The band of the antisymmetric Ge-H stretch of GeH3 bonded to Ge (4 modes per cell) at the reacting site after the step Ge2H6(g) → GeH3* + GeH3* (at neighbouring atoms of two dimers in one row (bare Ge and bare Ge)) on Si(001)-2×1 with all other surface sites capped by H (2.4 nm² cell) was studied in PBEsol (remark: the product may have lower forms), where its intensity-weighted average harmonic wavenumber equals 2081 cm^-1. The band of the Si-O stretch of O bonded to Hf and Si (mixed with the Hf-O stretch of O bonded to Hf and Si; one mode per cell) at the reacting site before the step Hf-O-H* + SiH3(NiPr2) → Hf-O-SiH3* + HNiPr2 (earlier: HfCl4 binds at O-H and loses Cl as HCl, then H2O replaces the grafted group's Cl with OH, releasing HCl (three times)) on (101)-oriented alpha-cristobalite SiO2 with 4.9 Q3 Si-OH surface sites per nm² (1.6 nm² cell) was studied in r²SCAN+rVV10 (remark: such values missed their lab check in r2SCAN+rVV10), where its wave number (harmonic) equals 1051 cm^-1 and its harmonic frequency with H replaced by D equals 1045 cm^-1. The Al–H complex (Al_Hf–H_i) in monoclinic HfO4Zr (Pc) (polar orthorhombic phase, Hf and Zr in alternate (001) planes, charge 0, C1 symmetry, local vibrational mode: the 2nd highest of 2, a bend or wag of H across its bond to O) was studied in RPBE at r²SCAN's lattice, where its wave number within the harmonic approximation equals 1098 cm^-1. gaseous TeO(OH)⁻ (singlet, anion of: hydroxooxotellurium) was studied in ωB97X-D3(BJ), where its harmonic frequency 1 of 6 (lowest to highest) equals 194 cm^-1, its harmonic frequency 2 of 6 (lowest to highest) equals 317 cm^-1, its harmonic frequency 3 of 6 (lowest to highest) equals 525 cm^-1, its harmonic frequency 4 of 6 (lowest to highest) equals 775 cm^-1, its harmonic frequency 5 of 6 (lowest to highest) equals 940 cm^-1 and its harmonic frequency 6 of 6 (lowest to highest) equals 3877 cm^-1. Within r²SCAN+rVV10, the band of the scissor of NH2 bonded to two Si (one mode per cell) at the reacting site after the step N-H* + MoCl5 → N-MoCl4* + HCl on β-Si3N4(0001) surface terminated with 6.0 NH2 and 6.0 NH per nm² (1.5 nm² cell) (remark: such values missed their lab check in r2SCAN+rVV10; the product may have lower forms) is found to have a wave number (harmonic) of 1588 cm^-1 and a harmonic frequency with H replaced by D of 1155 cm^-1. Within RPBE at r²SCAN's lattice, interstitial N in bixbyite In2O3 (Ia-3) (charge +3, C2 symmetry, local vibrational mode: the 2nd highest of 3, an asymmetric O-N-O stretch) (remark: its lab check passed, but had no case like this) is found to have a wave number within the harmonic approximation of 1171 cm^-1. Within r²SCAN+rVV10, the band of the antisymmetric deformation of GeH3 bonded to Ge (2 modes per cell) at the reacting site before the step GeH3* → GeH* + H2(g) (at two bonded surface atoms (Ge-GeH3 and Ge-H)) on otherwise H-covered Ge(110) (1.4 nm² cell) is found to have an intensity-weighted average harmonic wavenumber of 874 cm^-1 and a harmonic frequency with H replaced by D of 621 cm^-1. Within ωB97X-D3(BJ), gaseous Te(NH2) (name: amidotellurium) is found to have a harmonic frequency 1 of 6 (lowest to highest) of 263 cm^-1, a harmonic frequency 2 of 6 (lowest to highest) of 703 cm^-1, a harmonic frequency 3 of 6 (lowest to highest) of 874 cm^-1, a harmonic frequency 4 of 6 (lowest to highest) of 1574 cm^-1, a harmonic frequency 5 of 6 (lowest to highest) of 3611 cm^-1 and a harmonic frequency 6 of 6 (lowest to highest) of 3730 cm^-1.